Computed values

crystal & case & method & mean bond length from Cd to hydroxide [Å] & mean bond length from Cd to water [Å] & mean number of hydrogen bonds donated to the outer waters & mean number of hydrogen bonds accepted from the outer waters \\
\hline
[Cd(OH)(H$_{2}$O)$_{5}$]+ in water & octahedral, S = 0 & B3LYP-D4/C-PCM with 12 explicit outer waters & 2.224 & 2.386 & 10 & 5.5 \\